## Rh2LaSi2C in I4/mmm
PBEsol results
volume: 16.0 Å³ per atom

## Al2AsSb in P-4m2, -1% axial strain in the [110] direction
PBEsol+D3(BJ) results
volume: 25.1 Å³ per atom

## Al2NbTi in Pmn21
PBEsol results
volume: 16.1 Å³ per atom

## HfSi2GeS8 in Cmm2
MACE-MPA-0 (machine-learned potential) results
volume: 19.7 Å³ per atom

## Ti2Hf2CN3 in P-3m1
SevenNet-0 (machine-learned potential) results
volume: 11.0 Å³ per atom

## SnPt4Ti4Si3 in I-42m
r²SCAN results
volume: 17.5 Å³ per atom

## ScGa2AlN4 in P2/m
PET-OMAD-S (machine-learned potential) results
volume: 9.6 Å³ per atom

## RhPtB2 in I-4m2, pressure: 4.5 GPa
OFR2 results
volume: 13.0 Å³ per atom